Simulation summary

[HSE06] interstitial Ga near the interface in model 2 of a-SiO2 on a-InGaZnO4, d = 0.9 Å into a-InGaZnO4 (interface 2), coordination 5 O for charge +3 and 3 O + 1 Si for charge +1 (remark: one site in one model; one charge is only metastable; not converged with the cell's size; an unsure charge correction; its depth differs with its charge; this method missed its lab check; includes rebonding): vertical level above valence band of amorphous InGaZnO4 (charge +2 to +3) = 1.18 eV, relaxation energy after the vertical transition (charge +2 to +3) = 3.60 eV, mass-weighted displacement ΔQ between the charge states (+3/+2) = 38.3 amu^½ Å